MACE-MPA-0 (machine-learned potential) predicts that the (010) surface of diaspore (HAlO2) [Pnma] (7.1 Å film) has a surface energy σ of 1.56 J/m2. Experimentally, HAlO2 (boehmite, Cmcm) has a mean surface energy of 0.5 J/m² (surface enthalpy). MACE-MPA-0 (machine-learned potential) predicts that Si8Ge7C [F-43m] has a mean atomic volume of 20.3 Å^3/atom. DFT (r2SCAN) gives RuNi2Si6 [Immm] a near-Fermi-level density of states (DOS, window half-width ≈ 0.4 eV) of 0.224 states/eV per atom. DFT (PBEsol) predicts that β-GaAlO3(100) surface (11.8 Å film) has an avg. NN distance rNN of 1.810 Å, a slab thickness between the outermost nuclei of 9.857 Å and a minimum atomic pair distance r_min of 1.761 Å. DFT (r2SCAN) predicts that Pt(Ni) in PdNiGeSi [P2_1] (1 in 8) has a unit cell dimension a of 4.611 Å, a unit-cell parameter b of 4.413 Å, a c-axis lattice parameter of 5.689 Å, an average nearest-neighbor distance at the 10-coordinate dopant site of 2.625 Å and a relative variation of the volume per atom of 1.764 %. PET-OMat-S (machine-learned potential) predicts that Fe5PtNi4(110) surface [P4/mmm] (7.2 Å film) has a surface energy σ of 2.31 J/m2. DFT (r2SCAN) gives Ge3Sn5 [Cm] a calculated E_gap of 0.00 eV. MACE-MPA-0 (machine-learned potential) predicts that CuAu-ordered AgInSe2 has a GH of 11.19 GPa, an isotropic Young's modulus in the Voigt–Reuss–Hill (VRH) scheme of 30.81 GPa, an elastic stiffness constant C11 of 60.16 GPa, an elastic stiffness constant C12 of 25.50 GPa, an elastic stiffness constant C13 of 37.10 GPa and an elastic stiffness constant C33 of 54.08 GPa. DFT (PBE) predicts that Fe2PtNi(110) surface [Pmmm] (4.3 Å film) has a near-Fermi-level density of states (DOS, window half-width ≈ 0.2 eV) of 1.089 states/eV per atom, a spin polarization near EF of -61.59 % and a largest local spin magnetic moment μ_spin of 2.872 μB. DFT (PBEsol) predicts that BaTa2O6 [Pbam] has a hole effective mass (harmonic mean over directions) of 1.732 m0, a GH of 67.84 GPa and an isotropic Young's modulus in the Voigt–Reuss–Hill (VRH) scheme of 173.9 GPa. DFT (PBE) predicts that SnGe2(11-20) surface [P-3m1] (8.6 Å film, hydrogen-capped) has an ionization potential (IP) of 4.56 eV. DFT (PBEsol) gives α′-Ag3In(111) surface [Pm-3m] (9.6 Å film) a near-Fermi-level density of states (DOS, window half-width ≈ 0.2 eV) of 0.391 states/eV per atom. DFT (PBEsol) predicts that YFeNiSi2(100) surface [I-4m2] (7.7 Å film) (remark: doubtful) has a surface energy σ of 2.29 J/m2. PW91 predicts that the (100) surface of TaW [C2/m] (11.2 Å film) has a workfunction of 4.07 eV. vdW-DF-cx gives Ge2SbGaTe5 [P3m1] a near-Fermi-level density of states (DOS, window half-width ≈ 0.4 eV) of 0.327 states/eV per atom. DFT (PBE) gives neutral V(C) in CSi7 [Amm2] (32-atom cell) a near-Fermi-level density of states (DOS, window half-width ≈ 0.4 eV) of 0.209 states/eV per atom.